- Mo (Im-3m), Rh on Mo's site at the 1/2⟨111⟩ 71° mixed dislocation, Burgers vector 1/2⟨111⟩, line along ⟨111⟩, glide plane (110), one defect per 8.1 Å of line: DFT (PBEsol) Rh nearest-neighbour distance in bulk 2.74 Å, Löwdin charge of Rh in the bulk 0.17 e
- silicon (Si) (No. 227), Si-site Rh impurity at the 90-degree Shockley partial dislocation, Burgers vector 1/6⟨112⟩, line along ⟨110⟩, glide plane (111), core structure: glide set, with the double-period reconstruction, one defect per 15.4 Å of line: DFT (r2SCAN) distance between Rh and its closest neighboring atom at the core, charge -1 2.27 Å, Löwdin Q(Rh), core site, charge state -1 0.18 e, separation between the most favourable binding site and the centre of the dislocation core in charge state -1 0.9 Å, ΔV/V (Voronoi) of its most favorable site in the clean core (q = -1) 0.8 %
- copper (Cu) (No. 225), Cu-site Rh impurity at the 60° dislocation (b = 1/2⟨110⟩), dislocation with b = 1/2⟨110⟩ lying along ⟨110⟩ in the (111) slip plane, defect–image distance 7.6 Å along the line: DFT (PBEsol) shortest interatomic distance to Rh at the core 2.49 Å, net charge of Rh at the dislocation core from Löwdin population analysis -0.40 e, lowest-energy site to core center distance 3.5 Å, excess Voronoi volume of its most stable site in the clean dislocation core 5.9 %